According to PBEsol, Pb2ZrTiO6 in P4/mmm has a hole mass (harmonic mean over directions) of 0.432 m_e.
According to r²SCAN+rVV10, TaMo₃S₅Se₃ in P3m1 ((0001) in-plane biaxial strain of +3%, no out-of-plane cell relaxation) (remark: doubtful: the run may have ended in a false, metastable or unconverged electronic or spin state) has a net magnetic moment of 0.00 μB per atom.
According to PBE+D3(BJ), Re₂S₃Se in Pm has a volume of 17.8 Å³ per atom.
According to MACE-MPA-0 (machine-learned potential), Nb₂AsP in Imm2 (uniaxial strain ε = +1% along [100]) has an energy relative to the unstrained cell of 1.333 meV/atom and a uniaxial stress, positive in tension of 2.560 GPa.